DFT results

Formula & Symmetry & System & Method & Remark & Result & experiment \\
\hline
L21 TiRu$_2$Ge & - & (110)-oriented surface, thickness t = 4.3 Å & DFT-PBEsol & - & DOS within ~0.2 eV of E$_F$ 0.721 states/eV per atom & - \\
tetragonal HoRu2Si2 & I4/mmm & - & hybrid DFT (HSE06) & - & DOS within ~0.2 eV of E$_F$ 0.367 states/eV per atom; electron spin polarization in an energy window around E$_F$ -4.61 %; largest on-site spin moment 4.052 Bohr magnetons & ordered moment 9.25 μB (for Ho) \\
Co$_3$Si & #140 & (101)-oriented surface, thickness t = 4.0 Å & PBEsol+SOC & - & DOS within ~0.2 eV of E$_F$ 1.249 states/eV per atom; largest on-site spin moment 1.378 Bohr magnetons; largest single-atom μ$_{orb}$ (magnitude) 0.066 Bohr magnetons & - \\
Sc$_2$N & #186 & (11-20)-oriented surface, thickness t = 9.6 Å & hybrid DFT (HSE06) & - & DOS within ~0.2 eV of E$_F$ 0.675 states/eV per atom & - \\
SrMgAg$_5$ & #119 & (100)-oriented surface, thickness t = 3.6 Å & MS-B86bl & - & DOS within ~0.2 eV of E$_F$ 0.390 states/eV per atom & - \\
Ca2Pd6Sn & P-3m1 & - & DFT (LDA) & - & DOS within ~0.2 eV of E$_F$ 0.406 states/eV per atom & - \\
SrPd$_2$P$_4$ & #139 & - & mBEEF & - & DOS within ~0.2 eV of E$_F$ 0.153 states/eV per atom & - \\
Pt$_7$Ag$_2$ & #162 & (0001)-oriented surface, thickness t = 20.7 Å & SCAN+rVV10 & - & DOS within ~0.2 eV of E$_F$ 0.993 states/eV per atom & - \\
PtNi$_2$Cu$_3$ & #187 & (11-20)-oriented surface, thickness t = 6.4 Å & HISS & - & DOS within ~0.2 eV of E$_F$ 0.241 states/eV per atom; electron spin polarization in an energy window around E$_F$ -10.14 %; largest on-site spin moment 1.026 Bohr magnetons & - \\
Ta4W & I4/m & (100) surface, 3.6 Å film & GAM & - & DOS within ~0.2 eV of E$_F$ 1.365 states/eV per atom & - \\
Sn$_3$AsTe$_2$ & #139 & - & DFT-PBEsol & doubtful & DOS within ~0.2 eV of E$_F$ 0.433 states/eV per atom & - \\
FeIr$_2$Pt & - & (100) slab, ≈8 Å thick, Fe → Mn substitution at the outermost Fe sites & DFT (LDA) & - & DOS within ~0.2 eV of E$_F$ 1.062 states/eV per atom; electron spin polarization in an energy window around E$_F$ 5.98 %; largest on-site spin moment 3.849 Bohr magnetons & - \\
TiMoN2 & P-3m1 & (10-10) surface, 4.9 Å film & DFT-PBEsol & - & DOS within ~0.2 eV of E$_F$ 0.559 states/eV per atom & - \\
NiAu5 & C2/m & (100) surface, 4.4 Å film & hybrid DFT (HSE06) & doubtful: the cell's symmetry or starting geometry may have kept it from a lower structure & DOS within ~0.2 eV of E$_F$ 0.343 states/eV per atom & - \\
Ta$_9$Nb$_2$ & #12 & (110)-oriented surface, thickness t = 8.9 Å & DFT (LDA) & - & DOS within ~0.2 eV of E$_F$ 1.216 states/eV per atom & - \\
ordered W$_{0.6}$Mo$_{0.4}$ & #69 & (010)-oriented surface, thickness t = 8.9 Å & optB88-vdW & doubtful & DOS within ~0.2 eV of E$_F$ 0.859 states/eV per atom & - \\
hcp Ba & #194 & - & DFT (LDA) & - & DOS within ~0.2 eV of E$_F$ 1.436 states/eV per atom; mean Fermi velocity ⟨v$_F$⟩ 2.993 10⁵ m/s & - \\
Hf$_2$Zr$_2$C$_3$ & #2 & (001)-oriented surface, thickness t = 11.2 Å & hybrid DFT (HSE06) & - & DOS within ~0.2 eV of E$_F$ 0.493 states/eV per atom & - \\
Mg3Hf2TaN6 & C2/m & (100) surface, 13.3 Å film & hybrid DFT (HSE06) & - & DOS within ~0.2 eV of E$_F$ 0.110 states/eV per atom & - \\
Ta$_8$Rh & #139 & (110)-oriented surface, thickness t = 13.6 Å & EV93 & - & DOS within ~0.2 eV of E$_F$ 0.966 states/eV per atom & - \\
TiV2C2 & Immm & (010) surface, 6.0 Å film & hybrid DFT (HSE06) & - & DOS within ~0.2 eV of E$_F$ 0.419 states/eV per atom & - \\
Hf$_2$MoRu & #123 & (110)-oriented surface, thickness t = 11.4 Å & DFT (r2SCAN) & - & DOS within ~0.2 eV of E$_F$ 1.078 states/eV per atom & - \\
La$_8$PdSn$_2$ & #12 & (001)-oriented surface, thickness t = 19.3 Å & SG4 & - & DOS within ~0.2 eV of E$_F$ 1.086 states/eV per atom & - \\
Ba$_3$IrO$_7$ & #127 & (100)-oriented surface, thickness t = 3.9 Å & DFT-PBEsol & - & DOS within ~0.2 eV of E$_F$ 0.537 states/eV per atom; electron spin polarization in an energy window around E$_F$ 60.35 %; largest on-site spin moment 0.364 Bohr magnetons & - \\
Hf$_4$C$_2$AsS & #187 & (11-20)-oriented surface, thickness t = 5.0 Å & DFT (r2SCAN) & - & DOS within ~0.2 eV of E$_F$ 0.467 states/eV per atom & - \\
V$_4$InAlC$_2$ & #187 & (11-20)-oriented surface, thickness t = 7.3 Å & DFT (r2SCAN) & - & DOS within ~0.2 eV of E$_F$ 0.659 states/eV per atom & - \\
MgHfBi & #129 & (100)-oriented surface, thickness t = 6.5 Å & DFT (LDA) & - & DOS within ~0.2 eV of E$_F$ 0.749 states/eV per atom & - \\
Zr2GaN & R3m & (11-20) surface, 8.1 Å film & HISS & - & DOS within ~0.2 eV of E$_F$ 0.428 states/eV per atom & - \\
Ca$_2$Au$_2$Al & #15 & (100)-oriented surface, thickness t = 19.7 Å & DFT-PBEsol & - & DOS within ~0.2 eV of E$_F$ 0.565 states/eV per atom & - \\
Fe$_4$Pd$_4$Ni & #139 & (110)-oriented surface, thickness t = 11.4 Å & hybrid DFT (HSE06) & doubtful: the cells may be in different spin or electronic states, so their differences needn't come from the stated change & DOS within ~0.2 eV of E$_F$ 0.322 states/eV per atom; electron spin polarization in an energy window around E$_F$ -29.87 % & - \\
SrPd4In6 & I-42m & (100) surface, 10.5 Å film & r2SCAN+D3(BJ)-ATM & - & DOS within ~0.2 eV of E$_F$ 0.536 states/eV per atom & - \\
HfTiNbN$_3$ & #156 & (11-20)-oriented surface, thickness t = 6.2 Å & DFT-PBEsol & - & DOS within ~0.2 eV of E$_F$ 0.535 states/eV per atom & - \\